First-principles data

Zn4SnGeO8 [F-43m]
functional: rigid-ion Morse (force field)
frequency of the lowest Γ-point optical mode (negative values denote imaginary frequencies): 129.9 1/cm

BaCaCuGa [R3m]
functional: r²SCAN
a-axis lattice constant: 4.386 Å
unit-cell parameter c: 23.61 Å
volumetric mass density: 3.935 g/cm^3
average nearest-neighbor distance ⟨dNN⟩: 2.877 Å

Hf4AlB2Te [P-6m2]
functional: PBEsol
volume: 17.8 Å³ per atom

Pd5AgSe [P4/mmm]
functional: PET-OMat-S (machine-learned potential)
Voigt–Reuss–Hill shear modulus: 36.31 GPa
polycrystalline Young's modulus (Hill): 99.68 GPa
single-crystal elastic constant C11: 166.4 GPa
single-crystal elastic constant C12: 111.7 GPa
single-crystal elastic constant C13: 113.1 GPa
single-crystal elastic constant C33: 165.1 GPa

In₂Ga₃P₅ [I-4m2], lattice fixed to that of In₂Ga₃As₅
functional: HSE06
calculated E_gap: 1.17 eV
lab value: Ga0.6In0.4P (alloy, F-43m): optical gap 1.85 eV (approximate, 3.5-4 nm film made by ion implantation on GaP(111), optical absorption)

HgZn₃STe₃ [R3m]
functional: r2SCAN+rVV10
formation energy from the elements: -0.47 eV atom⁻¹

MgZn₃Cl₈ [C2]
functional: PBEsol
B0: 6 GPa

InGeSbS [P3m1]
functional: PBEsol+D3(BJ)
mh* (harmonic average over directions): 0.224 m_0

Hg2STe [I-42d], on the lattice of Cd2STe
functional: r²SCAN
calculated E_gap: 0.00 eV

La3Au3SbAs2H3 [R3]
functional: mBJ
mh* (harmonic average over directions): 0.282 m_0

La₂PtCu₃ [Pmm2]
functional: PBEsol
volume: 20.4 Å³ per atom

MgInAlO₄ [Imma]
functional: r²SCAN
formation energy from the elements: -2.62 eV atom⁻¹